We ran evGW0@r2SCAN on Sc$_{6}$AlN$_{7}$ (R-3) and found that its calculated direct band gap is 2.431 eV.